Formula	Symmetry	Case	Theory	Remark	Result	experiment
BiSbTe3	R3m, rhombohedral	isolated sheet, 1 layer	HSE06	doubtful	ionization energy 5.39 eV	-
Nb2W2Mo	Fmm2	(010) surface, 9.0 Å film	LDA	-	WF 4.44 eV	-
In2Al2NP3	Pmm2, orthorhombic	neutral missing Al atom, 32-atom cell	HSE06	doubtful: the moment doesn't fit the electron count, so bands are partly filled on this k-mesh	theoretical widest gap in the density of states around E_F 0.323 eV; theoretical energy separation between the highest filled and lowest empty states 0.000 eV; total spin moment m_s of the cell 1.5 Bohr magnetons; maximum site-projected spin moment 0.411 Bohr magnetons	-
GaB3N3P	P3m1, trigonal	-	PBEsol	-	bulk modulus B_0 235 GPa	-
NiWO4	P2_1/c, monoclinic	-	HSEsol	-	theoretical VBM–CBM gap 1.12 eV	NiWO4 (wolframite, P2/c): band gap 2.97 eV
Sc2SeS(11-20) slab	P6_3/mmc, hexagonal	7.3 Å film	r²SCAN	-	nearest-neighbor distance averaged over all atoms 2.532 Å; z_max − z_min of the slab's atomic positions 5.944 Å; closest atom–atom distance 2.452 Å	-
MnAgIn2Se4	I-42m, tetragonal	-	AM05	-	electronic density of states near the Fermi level (within about 0.4 eV) 0.315 states/eV per atom; spin polarisation near the Fermi level -54.04 %; maximum site-projected spin moment 3.899 Bohr magnetons	-
Mo2SeS3	Pm, monoclinic	isolated sheet, 2 layers	r2SCAN+rVV10	doubtful	ionization energy 5.95 eV	-